Within optB88-vdW//rev-vdW-DF2, Si₂Cl₆(a) → SiCl₂SiCl₃(a) + Cl(a) on Si-terminated CoSi₂(111) predosed to a coverage of 5.4 Co atoms/nm² (1.12 nm² cell) (remark: the same calculation in rev-vdW-DF2 missed its lab check on clean surfaces' barriers; the saddle is mainly another motion than the bond's breaking) is found to have a barrier height from the adsorbed reactant to the transition state of 0.10 eV and an apparent activation energy relative to the gas-phase reactant of -1.13 eV.

Within HSE06 on r2SCAN+rVV10 geometries, a freestanding (101)-oriented Hf$_{0.5}$Zr$_{0.5}$O$_{2}$ thin film 8 cation layers thick, cut from the ferroelectric orthorhombic Pca2_1 phase (P along c, Hf and Zr ordered on alternate planes, F⁻ adsorption on the positive side and F-for-O substitution on the negative side, 1 of each per 37 Å²) (remark: not checked against measurements; the bare film is only metastable) is found to have an energy change ΔE on adding charges to the faces of the bare film by uptake of HF and loss of H$_{2}$O (per pair, negative when favoured) of -3.822 eV and an ionisation energy minus that of the adsorbate-free film (taken from the bulk valence band edge, mean of both sides) of 0.64 eV.

The etch step (*CH2)2(*O)SiF + H2O(g) → (*CH2)2SiF(OH) + *OH (H2O breaking the Si-O back bond; CH2 in place of two of the site's O neighbours) on hydroxylated (101) face of α-cristobalite (SiO$_{2}$) bearing 4.9 Q³ silanols per nm² (1.63 nm² supercell) was studied in HSE06-D3(BJ)//r2SCAN+rVV10 with a ωB97M-V cluster correction (remark: r2SCAN+rVV10 missed its lab check on barriers), where its activation energy from the adsorbed state equals 1.93 eV, its transition-state energy minus the sum of the isolated reactant energies equals 1.28 eV and its activation energy of the reverse reaction equals 0.93 eV.

A complex of aluminum incorporated on the hafnium sublattice and copper in an interstitial position in monoclinic HfO$_{2}$ (net charge 0 e) was studied in DFT (r2SCAN), where its atoms-in-molecules (AIM) charge of one oxygen atom 3.1 Å from the defect's center equals -1.30 e, its atoms-in-molecules (AIM) charge of one hafnium atom 3.1 Å from the defect's center equals 2.64 e, its atoms-in-molecules (AIM) charge of one hafnium atom 3.3 Å from the defect's center equals 2.66 e, its mean Bader charge on 2 Hf atoms at 3.4 Å from the defect centre equals 2.65 e, its atoms-in-molecules (AIM) charge of one hafnium atom 3.5 Å from the defect's center equals 2.64 e and its atoms-in-molecules (AIM) charge of one hafnium atom 3.6 Å from the defect's center equals 2.66 e.

Within HSE06 on r2SCAN geometries, an Ni atom inserted into amorphous GeO$_{2}$ (in charge state +3, E$_{F}$ = (E$_{VBM}$ + E$_{CBM}$)/2, averaged over the most favourable site per cell) (remark: not checked against measurements; a learned potential made the glass; charge or spin leaves the guest in some cells; this method may prefer other sites) is found to have an E$_{sol}$ (ref. free Ni atom) of -1.09 eV.

Within HSE06 on r2SCAN+rVV10 geometries, polar orthorhombic (Pca21) ZrO2 with Nb on 6.25% of the cation sites and N on 3.12% of the anion sites (stress-free, one quasi-random Zr30Nb2O62N2 cell) (remark: not checked against measurements) is found to have a computed E$_{gap}$ (counting any defect levels) of 4.5 eV.

Nitrogen in an interstitial position in bixbyite In$_{2}$O$_{3}$ (charge +2, spin 1/2, about C1 symmetry, nucleus: In with 5 O at 2.09 to 2.23 Å and 1 N at 2.29 Å, 2.29 Å from the atom with the most spin) was studied in hybrid DFT (HSE06), where its quadrupolar coupling constant C$_{Q}$ of ¹¹⁵In equals 130 MHz, its quadrupole asymmetry parameter equals 0.41, its local spin population from Voronoi analysis equals 0.005 electrons, its N$_{s}$↑ − N$_{s}$↓ in the atom's PAW sphere equals 0.001 electrons and its integrated d spin density inside the atomic PAW sphere equals 0.002 electrons.

Within HISS, Al on Si's site with added H near the interface of nitrided SiO2 on the polar faces of 4H-SiC (0.5 Å from interface 1 into the 4H-SiC, Si-face (0001) 4H-SiC in contact with nitrided SiO$_{2}$) (remark: one site in one model; its depth differs with its charge; not checked against measurements) is found to have a ΔE$_{rxn}$ of passivation by atom exchange with molecular H$_{2}$ (< 0 if exothermic, mid-gap Fermi level in 4H-SiC) of -0.96 eV.

Within DD-r2SCAN, a complex of chlorine incorporated on the oxygen sublattice and zinc incorporated on the copper sublattice in cuprite (Cu$_{2}$O) (most stable configuration of each charge state) (remark: not checked against measurements) is found to have a relaxation volume in charge state 0 of 4.3 Å³, a min. slope of formation energy vs. (001) biaxial tensile strain across orientational variants of the defect, charge 0 of -13 meV/%, a (dE_f/dε_∥)_max over orientations, (001) biaxial strain, tension positive, q = 0 of -6 meV/%, a strain derivative of the defect formation energy for uniaxial stress along [110] (tensile strain positive), charge state 0, minimum over defect orientations of -58 meV/% and a strain sensitivity of the defect formation energy under [110] uniaxial tensile stress, signed maximum over orientations (q = 0) of 51 meV/%.

A complex of germanium incorporated on the aluminum sublattice and silicon incorporated on the aluminum sublattice in α-Al$_{2}$O$_{3}$ (charge -1, spin 1/2, about C3 symmetry, nucleus: Si with 6 O at 1.77 to 1.87 Å, part of the defect, 3.29 Å from the atom with the most spin) was studied in r2SCAN on HSE06 geometries (remark: this charge is never the stable one), where its local spin population from Voronoi analysis equals -0.001 electrons.

the formation of SiF(OH)$_{2}$(GeH$_{3}$) and GeH$_{4}$ from H$_{2}$O and SiF(OH)(GeH$_{3}$)$_{2}$ in aqueous solution (solutes in molecular (undissociated) form, 1 M in pure water, implicit solvation only) was studied in DLPNO-CCSD(T)/CBS//B3LYP-D4 plus ωB97M-V/SMD solvation (remark: checked against only a few measurements), where its ΔG of reaction (25 °C) equals -108.7 kJ/mol.

an interstitial H defect in the near-interface region of an Al$_{2}$O$_{3}$/4H-SiC(0001) stack (2.4 Å into the amorphous Al2O3 from interface 2, the C face, (000-1), of 4H-SiC against Al2O3, bonded to 1 O at charge +1, bonded to 2 Al at charge -1, Fermi level at the VBM of 4H-SiC, against H2 molecules) was studied in HISS (remark: one site in one model; its depth differs with its charge; not checked against measurements), where its formation energy, charge state +1 equals -1.83 eV and its formation energy, charge state -1 equals 2.48 eV.

Within harmonic transition-state theory on optB88-vdW//rev-vdW-DF2, decomposition of adsorbed Si(CH$_{3}$)$_{3}$ to adsorbed Si(CH$_{3}$)$_{2}$ and adsorbed CH$_{3}$ on the Pt(111) surface (remark: the same calculation in rev-vdW-DF2 missed its lab check on barriers) is found to have a log10(k$_{f}$/s⁻¹) at 200 °C of 7.1, a log10(k$_{f}$/s⁻¹) at 300 °C of 8.1, a log10(k$_{f}$/s⁻¹) at 400 °C of 8.7 and a common logarithm of the rate constant of the back reaction in s⁻¹ per site, at 300 °C and unit coverages of 2.9.

Within r2SCAN on HSE06 geometries, rhenium incorporated on the gallium sublattice in monoclinic Ga$_{2}$O$_{3}$ (charge +1, spin 3/2, on the Ga site with 6 O at a mean 2.00 Å, about Cs symmetry, nucleus: Ga with 4 O at 1.82 to 1.85 Å, 3.39 Å from the atom with the most spin, mean of 2 alike) is found to have a ⁶⁹Ga quadrupolar coupling constant C$_{Q}$ of -20.4 MHz and a local spin population from Voronoi analysis of 0.006 electrons.

the reaction Ru(CH2CHCH2)2(cod)* → Ru(CH2CHCH2)2* + cod* on Ru(0001) precovered with 1.9 CH2CHCH2 per nm² (1.59 nm² cell, cod: 1,5-cyclooctadiene) was studied in harmonic transition-state theory on rev-vdW-DF2 (remark: this method missed its lab check on clean surfaces' barriers; DFT didn't follow the whole path; the saddle is mainly another motion than the bond's breaking; may be too fast, as any rise to the separated fragments isn't counted), where its log10(k$_{f}$/s⁻¹) at 200 °C equals -5.6, its log10(k$_{f}$/s⁻¹) at 300 °C equals -2.0, its log10(k$_{f}$/s⁻¹) at 400 °C equals 0.5 and its common logarithm of the reaction probability per surface collision from the gas phase at 300 °C, layer blocking not included equals -8.0.

An O atom (in CO; bonded to C, and to 3 Ti of the surface) of the adsorbed product of the step CoCp(CO)2 → Co(C5H5)(CO)* + CO* on bare Ti(0001) surface (coverage 0.84 × 10¹⁴ cm⁻²) was studied in r2SCAN ΔSCF on r2SCAN+rVV10 geometries (remark: its lab check passed, but had no case like this; the product may have lower forms), where its O 1s binding energy (referenced to the Fermi level, calibrated to one measured line) equals 532.39 eV.

Within LAK on r2SCAN geometries, an In atom (bonded to 4 O at 2.03 to 2.15 Å) in indium zinc oxide (amorphous, 5 In per 1 Zn) (undefected host, quenched structure no. 7) (remark: such values missed their lab check, which had only other elements; a learned potential made the glass) is found to have a C_Q(¹¹⁵In) of -241 MHz.

a Ge vacancy near the interface of SiO2 on Si0.5Ge0.5(001) strained to Si (9.1 Å into the Si0.5Ge0.5 from interface 2, at a site bonded to 2 Ge + 2 Si) was studied in hybrid DFT (HSE06) (remark: one site in one model), where its net spin moment, q = -3 equals 1 μ_B, its smallest Si-Ge spacing across the vacancy for defect charge -3 equals 3.01 Å and its largest Hirshfeld atomic magnetic moment, on Si, in charge state -3 equals 0.23 μ_B.

Vacancy-mediated migration of potassium in Al3 Ti1 (I4/mmm) (substitutional on the Al site, paired with V_Al) was studied in DFT (r2SCAN), where its μ(K) in the lowest-energy state equals 0 μ_B, its ground-state relaxation volume equals 10.7 Å³, its closest K-Ti contact in the lowest-energy structure equals 2.64 Å and its closest K-Al contact in the lowest-energy structure equals 2.88 Å.

Within optB88-vdW on rev-vdW-DF2 geometries, an ordered monolayer of the carboxylic acid C3H6O2 (R-COOH → RCOO* + ½ H2, R = ethyl) on clean rhodium (111) surface (5.36 molecules per square nanometre, with 1 in the computational cell) (remark: not checked against measurements) is found to have a monolayer formation energy per molecule from the uncoated substrate and the vapor (negative values favorable) of -1.18 eV.

Within RPBE, Si diffusion along the coincidence interface of Ir(111) with Si-terminated 3C-SiC(111) (periodic interface cell with 4:3 surface cells, 30° between the lattices, SiC strain 1.9% × 1.9%) (remark: the same calculation in r2SCAN missed its lab check; an idealized interface) is found to have an E$_{segr}$ vs the solute in its ground-state site in bulk Ir (<0 = bound) of -0.62 eV.

initially bare Nb(110), after adsorbing 13.0 O per nm² (0.92 nm² cell) was studied in RPBE//r2SCAN+rVV10 (remark: r2SCAN+rVV10 missed its lab check on level shifts), where its vacuum level relative to the Fermi level equals 4.46 eV and its Δφ vs. the unmodified surface equals 0.08 eV.

Within DFT (r2SCAN), Cu substituting for Si at the (114)[1-10] symmetric tilt grain boundary in C11b MoSi2 (one solute atom per 0.81 nm²) (remark: not checked against measurements; the host has moments that may be an artifact; the fracture surfaces are metastable) is found to have a solute-induced change in the work of separation per solute atom in the Rice-Wang model, lowest-energy site on either fracture surface (negative = embrittling) of 0.74 eV, a W$_{sep}$(segregated) − W$_{sep}$(clean), solute at the lowest-energy site on either fracture surface of 0.15 J/m² and a surface segregation energy from a substitutional site in bulk MoSi$_{2}$, solute at its most stable site on either fracture surface (negative if bound) of -0.59 eV.

A complex of aluminum incorporated on the gallium sublattice and lithium incorporated on the gallium sublattice in wurtzite GaN (charge -1, spin 1/2, about C1 symmetry, nucleus: N with 4 Ga at 1.95 to 1.96 Å, 2.99 Å from the atom with the most spin, the lower in isotropic coupling's size of 2 such) was studied in r2SCAN on HSE06 geometries (remark: in a test radical the isotropic part was over 25% off the all-electron value), where its a$_{iso}$(¹⁴N) equals 4.57 MHz and its nitrogen-14 anisotropic hyperfine parameter (A∥ − a)/2 equals 2.72 MHz.